Simulation summary

1. PbF<sub>4</sub>(001) (I4/mmm) with a Ru(10-10) (P6<sub>3</sub>/mmc) overlayer: r2SCAN+rVV10 with HSE06 band edges (remark: this method failed a lab check: a barrier's change between two metals on one substrate) barrier height Φ<sub>Bn</sub> 0.09 eV, barrier height Φ<sub>Bp</sub> 3.67 eV
2. Td-MoTe<sub>2</sub> contact to 1L-GaSe: r2SCAN+rVV10 with HSE06 band edges (remark: this method failed a lab check: a barrier's change between two contacts, against spectra) barrier height Φ<sub>Bn</sub> 1.231 eV, barrier height Φ<sub>Bp</sub> 1.757 eV
3. Pnma NiGe(001) on Pna21 MgSiN2(010): r2SCAN+rVV10 with HSE06 band edges (remark: this method failed a lab check: a barrier's change between two metals on one substrate) barrier height Φ<sub>Bn</sub> 3.00 eV, barrier height Φ<sub>Bp</sub> 2.58 eV
4. Fm-3m Be2C(111) on R-3m RbLaSe2(0001): r2SCAN+rVV10 with HSE06 band edges valence band offset of Be<sub>2</sub>C with respect to RbLaSe<sub>2</sub> -0.63 eV, conduction band offset of Be<sub>2</sub>C with respect to RbLaSe<sub>2</sub> -1.59 eV
5. InP(110) (F-43m)/CaCd<sub>2</sub>Sb<sub>2</sub>(0001) (P-3m1) junction: r2SCAN+rVV10 interface separation energy 0.72 J/m², shortest interfacial contact distance 2.54 angstrom, interface dipole Δ 0.58 eV
6. Co(0001) on Al2SiO5(001) (andalusite structure): r2SCAN+rVV10 with HSE06 band edges barrier height Φ<sub>Bn</sub> 3.64 eV
7. In<sub>0.375</sub>Al<sub>0.0625</sub>Ga<sub>0.5625</sub>P–Al<sub>0.625</sub>In<sub>0.375</sub>P heterointerface grown on GaAs<sub>0.8125</sub>P<sub>0.1875</sub>(001): HSE06 with spin–orbit coupling conduction band offset of Al0.625In0.375P with respect to In0.375Al0.0625Ga0.5625P -0.239 eV, valence band offset of In0.375Al0.0625Ga0.5625P with respect to Al0.625In0.375P 0.288 eV, computed bandgap of In<sub>0.375</sub>Al<sub>0.0625</sub>Ga<sub>0.5625</sub>P 2.143 eV, computed bandgap of Al0.625In0.375P 2.192 eV
8. SrF<sub>2</sub>(111) (Fm-3m)/1L-MoS<sub>2</sub> junction: r2SCAN+rVV10 (remark: this method missed its lab check) zero-frequency relative permittivity of the film in the normal direction 6.39
9. Mg(0001) on NbB(010) (CrB structure): r2SCAN+rVV10 work of interfacial separation per unit area 2.67 J/m², work of adhesion (capped at twice the metal surface energy) 1.33 J/m², contact angle 0 °, interfacial separation 2.09 angstrom
10. H_i at the TiN(111)/4H-SiC(0001) interface, at a coverage of 3.05 × 10¹⁴ atoms cm⁻²: DFT (r2SCAN) (remark: the contact is strongly strained; an idealized interface; this method failed its lab check on Si and Ge) E<sub>seg</sub> (bulk 4H-SiC → interface) -1.99 eV, E<sub>seg</sub> (relative to bulk TiN) -1.12 eV, impurity energy difference between bulk TiN and bulk 4H-SiC, E(TiN) − E(4H-SiC) -0.87 eV
11. Ge<sub>0.6</sub>Al<sub>0.4</sub>O<sub>1.31</sub>N<sub>0.33</sub>–4H-SiC interface: dielectric-dependent PBE0 (remark: a learned potential made the glass) computed insulator bandgap E<sub>g</sub> 5.514 eV
12. RuO<sub>2</sub>–β-Ga<sub>2</sub>O<sub>3</sub>(-201) interface: DFT (r2SCAN) interface energy per unit area 1.40 J/m²
13. NiSb(10-11) (P6<sub>3</sub>/mmc)/SrHCl(001) (P4/nmm) junction: r2SCAN+rVV10 (remark: this method failed a lab check: work of separation) interface separation energy 0.51 J/m²
14. AgInS<sub>2</sub>(101) (I-42d) on an AgAlSe<sub>2</sub>(101) (I-42d) substrate: hybrid DFT (HSE06) (remark: not checked against measurements) valence band offset of AgInS<sub>2</sub> with respect to AgAlSe<sub>2</sub> -0.08 eV, conduction band offset of AgInS<sub>2</sub> with respect to AgAlSe<sub>2</sub> -0.94 eV
15. R-3c GaBO3(10-11) on P-4m2 HgCdTe2(100) [zincblende (110)]: r2SCAN+rVV10 interface separation energy 0.38 J/m², shortest interfacial contact distance 2.20 angstrom, interface dipole Δ -0.28 eV
16. V<sub>3</sub>Rh–Si(100) interface: DFT (r2SCAN) interface energy per unit area 0.49 J/m²
17. Fd-3m Ge(111) on Fd-3m Si(111): r2SCAN+rVV10 (remark: not checked against measurements) valence band offset of Ge with respect to Si 0.76 eV, conduction band offset of Ge with respect to Si 0.38 eV; vs measured: the interface of Si with Ge: valence band offset 0.83 eV (in size, film, Ge pseudomorphically strained on Si, X-ray photoelectron spectroscopy), conduction band offset 0.15 eV (Si's edge is the higher, 298 K, n-n heterojunction, Ge grown on cleaved Si, current-voltage)
18. Al(100) contact to 1L-SnS: r2SCAN+rVV10 with HSE06 band edges (remark: this method failed a lab check: a barrier's change between two contacts, against spectra) barrier height Φ<sub>Bn</sub> 0.954 eV, barrier height Φ<sub>Bp</sub> 1.184 eV
19. In0.375Ga0.625As/Al0.5Ga0.5As0.75Sb0.25 on InP(001): HSE06 with spin–orbit coupling conduction band offset of Al<sub>0.5</sub>Ga<sub>0.5</sub>As<sub>0.75</sub>Sb<sub>0.25</sub> with respect to In<sub>0.375</sub>Ga<sub>0.625</sub>As 0.774 eV, valence band offset of In<sub>0.375</sub>Ga<sub>0.625</sub>As with respect to Al<sub>0.5</sub>Ga<sub>0.5</sub>As<sub>0.75</sub>Sb<sub>0.25</sub> -0.017 eV, computed bandgap of In<sub>0.375</sub>Ga<sub>0.625</sub>As 0.602 eV, computed bandgap of Al<sub>0.5</sub>Ga<sub>0.5</sub>As<sub>0.75</sub>Sb<sub>0.25</sub> 1.359 eV
20. AlF<sub>3</sub>(10-14) (R-3c)/ScVO<sub>4</sub>(101) (I4<sub>1</sub>/amd) junction: r2SCAN+rVV10 interface separation energy 1.00 J/m², shortest interfacial contact distance 1.81 angstrom, interface dipole Δ 2.94 eV
21. monolayer MoSi2N4 on Ti(11-20): r2SCAN+rVV10 unrelaxed work of separation W<sub>sep</sub> 0.731 J/m², interfacial spacing 2.426 angstrom, work function Φ of the contact 3.326 eV, change in vacuum level upon adsorption of the 2D material 0.074 eV
22. Ni<sub>3</sub>Si–Si(110) interface, with segregated Er: r2SCAN with HSE06 band edges (remark: this method failed its lab check; 4f levels left out) barrier height Φ<sub>Bn</sub> 0.32 eV, barrier height Φ<sub>Bp</sub> 0.80 eV
23. Hg0.6875Cd0.3125S0.6875Se0.3125/Hg0.6875Mg0.3125Se on GaSb(001): HSE06 with spin–orbit coupling conduction band offset of Hg<sub>0.6875</sub>Mg<sub>0.3125</sub>Se with respect to Hg<sub>0.6875</sub>Cd<sub>0.3125</sub>S<sub>0.6875</sub>Se<sub>0.3125</sub> 0.206 eV, valence band offset of Hg<sub>0.6875</sub>Cd<sub>0.3125</sub>S<sub>0.6875</sub>Se<sub>0.3125</sub> with respect to Hg<sub>0.6875</sub>Mg<sub>0.3125</sub>Se -0.013 eV, computed bandgap of Hg<sub>0.6875</sub>Cd<sub>0.3125</sub>S<sub>0.6875</sub>Se<sub>0.3125</sub> 0.514 eV, computed bandgap of Hg<sub>0.6875</sub>Mg<sub>0.3125</sub>Se 0.707 eV
24. In0.5625Ga0.4375As0.75P0.25/InP on InP(110): HSE06 with spin–orbit coupling conduction band offset of InP with respect to In<sub>0.5625</sub>Ga<sub>0.4375</sub>As<sub>0.75</sub>P<sub>0.25</sub> 0.244 eV, valence band offset of In<sub>0.5625</sub>Ga<sub>0.4375</sub>As<sub>0.75</sub>P<sub>0.25</sub> with respect to InP 0.368 eV, computed bandgap of In<sub>0.5625</sub>Ga<sub>0.4375</sub>As<sub>0.75</sub>P<sub>0.25</sub> 0.772 eV, computed bandgap of InP 1.384 eV
25. SrSe(100) (Fm-3m) on a TaON(100) (P2<sub>1</sub>/c) substrate: r2SCAN+rVV10 with HSE06 band edges valence band offset of SrSe with respect to TaON 1.55 eV, conduction band offset of SrSe with respect to TaON 1.41 eV
26. BaTiO<sub>3</sub>(11-20) (R3m)/CaF<sub>2</sub>(110) (Fm-3m) junction: r2SCAN+rVV10 interface separation energy 1.14 J/m², shortest interfacial contact distance 2.24 angstrom, interface dipole Δ 1.44 eV
27. monolayer W<sub>0.5</sub>Mo<sub>0.5</sub>Se<sub>2</sub> stacked on monolayer GaS: r2SCAN+rVV10 with HSE06 band edges conduction band offset of W0.5Mo0.5Se2 with respect to GaS -0.163 eV
28. Pb(111) coating on TiO2-terminated BaTiO<sub>3</sub>(001) (cubic perovskite structure): r2SCAN+rVV10 (remark: this method failed a lab check: a work of adhesion's change between two substrates) work of interfacial separation per unit area 0.63 J/m², work of adhesion (capped at twice the metal surface energy) 0.63 J/m², contact angle 70 °
29. AlInN<sub>2</sub>(100) (Pmc2<sub>1</sub>) [wurtzite (11-20)] with a Bi(0001) (R-3m) overlayer: r2SCAN+rVV10 with HSE06 band edges (remark: this method failed a lab check: a barrier's change between two metals on one substrate) barrier height Φ<sub>Bn</sub> 0.80 eV, barrier height Φ<sub>Bp</sub> 1.72 eV
30. Fm-3m NiSi2(110) on P42/mnm TiO2(100): r2SCAN+rVV10 with HSE06 band edges (remark: this method failed a lab check: a barrier's change between two metals on one substrate) barrier height Φ<sub>Bn</sub> 0.47 eV, barrier height Φ<sub>Bp</sub> 2.90 eV
31. Sc<sub>0.8</sub>Ta<sub>0.2</sub>O<sub>1.24</sub>N<sub>0.31</sub>–Si<sub>3</sub>Ge interface: dielectric-dependent PBE0 (remark: a learned potential made the glass; this method failed its lab check) computed insulator bandgap E<sub>g</sub> 4.624 eV
32. Nb<sub>3</sub>Si<sub>2</sub>(110) (P4/mbm)/Te<sub>2</sub>O<sub>5</sub>(001) (P2<sub>1</sub>) junction: r2SCAN+rVV10 (remark: this method failed a lab check: work of separation) interface separation energy 3.00 J/m²